According to hybrid DFT (HSE06), V₂Co (space group I4/mcm) has a density of electronic states g(E) within roughly 0.2 eV on either side of the Fermi level of 0.697 states/eV per atom, a modulus of rigidity (Hill average) of 51.82 GPa, an isotropic Young's modulus in the Voigt–Reuss–Hill (VRH) scheme of 144.9 GPa, a second-order elastic constant C11 of 338.1 GPa, a second-order elastic constant C12 of 231.7 GPa and a second-order elastic constant C13 of 142.1 GPa.

At the rSCAN level, Ru2PtNi (space group Pmm2) shows a density of electronic states g(E) within roughly 0.2 eV on either side of the Fermi level of 1.002 states/eV per atom and a mean magnitude of the group velocity on the Fermi surface of 3.779 10⁵ m/s.

At the DFT (LDA) level, TaW₂ (space group Cmme) shows a density of electronic states g(E) within roughly 0.2 eV on either side of the Fermi level of 0.509 states/eV per atom.

According to TPSS, Sn₃PbSi₂ (space group Imm2) ((100) biaxial strain, ε = +3.6%) has a density of electronic states g(E) within roughly 0.2 eV on either side of the Fermi level of 0.166 states/eV per atom.

At the hybrid DFT (HSE06) level, Sr₂Al₃Ge (space group Pmm2) shows a density of electronic states g(E) within roughly 0.2 eV on either side of the Fermi level of 0.262 states/eV per atom.

At the vdW-DF-C09 level, AsP (space group P3̄m1) (pressure: 6 GPa) shows a density of electronic states g(E) within roughly 0.2 eV on either side of the Fermi level of 0.187 states/eV per atom and a mean magnitude of the group velocity on the Fermi surface of 8.218 10⁵ m/s.

At the hybrid DFT (HSE06) level, Au6In (space group P4/mmm) (on the lattice of Au6Ag) shows a density of electronic states g(E) within roughly 0.2 eV on either side of the Fermi level of 0.274 states/eV per atom.

At the hybrid DFT (HSE06) level, CaMnSn (space group P4/nmm) (remark: not the ground state) shows a density of electronic states g(E) within roughly 0.2 eV on either side of the Fermi level of 0.242 states/eV per atom, a spin polarisation near the Fermi level of -38.84 % and a highest spin magnetic moment among all atomic sites of 4.583 Bohr magnetons.